Calculated properties

Calculations on a near-interface Si vacancy with added H at HfO₂ on Si(001) (3.1 Å inside the Si from interface 1, where its top (001) surface meets HfO₂) with DFT-HSE06 (remark: one site in one model; includes a wider rearrangement of the stack; its rebonding leaves an atom further out short of a bond; the passivant doesn't stay bonded at the defect; its depth differs with its charge; not checked against measurements) yield a BE w.r.t. interstitial H at 7.9 Å into Si (BE > 0 if bound, EF = E_VBM of Si) of 1.92 eV and an energy required to move the bound H to an interstitial site 7.9 Å into the Si when the Fermi level lies at mid-gap of Si of 1.92 eV.